| crystal | space group | case | theory | theoretical E_g [eV] |
|---|---|---|---|---|
| AgSbSe3 (100) | C2/m | 13.6 Å film | MS1 | 0.00 |
| RhPt2Pd8 (001) | C2/m | 17.7 Å film | PBEsol | 0.00 |